Computed values

reaction Mo(N(CH3)2)4* → Mo(CH3NCH2)(N(CH3)2)3* + H* on Mo(110) precovered with 4.6 H per nm², cell cross-section 1.75 nm^2 by RPBE//rev-vdW-DF2 => barrier height from the adsorbed reactant to the transition state 0.45 eV, E_TS − E(gas-phase reactant) -0.08 eV, difference in gas-referenced transition-state energy between the covered and clean surfaces (covered − clean) 0.18 eV
the reaction CH3CHCH* → CH3CCH* + H* on Ru(0001) by RPBE//rev-vdW-DF2 => barrier height from the adsorbed reactant to the transition state 0.45 eV